First-principles data

When AlMg2AgS4 in I-42m is calculated with r2SCAN, the powder SHG coefficient is 1.30 pm/V, the maximum SHG coefficient d for parallel pump and harmonic polarizations is 1.78 pm/V and the Miller δ is 0.032 pm/V.
When Sr5Zr3F22 in P21212 is calculated with r2SCAN, the powder SHG coefficient is 0.00 pm/V, the maximum SHG coefficient d for parallel pump and harmonic polarizations is 0.00 pm/V and the Miller δ is 0.001 pm/V.
When Zn2GeSe4 in I-4 is calculated with r2SCAN, the powder SHG coefficient is 44.0 pm/V, the maximum SHG coefficient d for parallel pump and harmonic polarizations is 60.2 pm/V and the Miller δ is 0.187 pm/V.
We ran r2SCAN on Ga2Ag2Te3Se in C2 and found that its powder SHG coefficient is 113 pm/V, its maximum SHG coefficient d for parallel pump and harmonic polarizations is 165 pm/V and its Miller δ is 0.188 pm/V.
We ran r2SCAN on AlLa3S6 in Cmc2_1 and found that its powder SHG coefficient is 3.63 pm/V, its maximum SHG coefficient d for parallel pump and harmonic polarizations is 6.01 pm/V and its Miller δ is 0.039 pm/V.
We ran r2SCAN on sodium bromate in P2_13 and found that its powder SHG coefficient is 0.36 pm/V, its maximum SHG coefficient d for parallel pump and harmonic polarizations is 0.49 pm/V, its refr. index is 1.634 and its Miller δ is 0.077 pm/V. Experiment gives NaBrO3 (P213) a refractive index of 1.617 (cubic, single crystal, at 579 nm).
When GaScZn3BaO7 in P6_3mc is calculated with r2SCAN, the powder SHG coefficient is 1.50 pm/V, the maximum SHG coefficient d for parallel pump and harmonic polarizations is 2.63 pm/V and the Miller δ is 0.059 pm/V.
We ran r2SCAN on AlBaSiH in P3m1 and found that its powder SHG coefficient is 169 pm/V, its maximum SHG coefficient d for parallel pump and harmonic polarizations is 328 pm/V and its Miller δ is 0.126 pm/V.